{"formula": "TaN(10−10) (tungsten carbide structure)–Ni(001) interface", "xc": "r²SCAN+rVV10", "work of separation (WoS) [J m⁻²]": 3.05, "W_ad (capped at 2γ_metal) [J m⁻²]": 3.05, "contact angle (CA) [deg]": 87.4, "separation between the metal and substrate slabs [Å]": 1.82}
{"formula": "In(001) [I4/mmm]/Sb2S3(100) [Pnma]", "xc": "r²SCAN+rVV10", "remark": "this method failed a lab check: work of separation", "work of interfacial separation [J m⁻²]": 0.370}
{"formula": "InVO4(010) [Cmcm]/BaAl2Te4(100) [P4/nbm]", "xc": "r²SCAN+rVV10", "work of interfacial separation [J m⁻²]": 1.02, "shortest film–substrate distance [Å]": 1.79, "interfacial dipole shift [eV]": 1.63}
{"formula": "Na2Te(111) [Fm-3m]/Ba3V2O8(0001) [R-3m]", "xc": "r²SCAN+rVV10", "work of interfacial separation [J m⁻²]": 0.608, "shortest film–substrate distance [Å]": 2.29, "interfacial dipole shift [eV]": 1.90}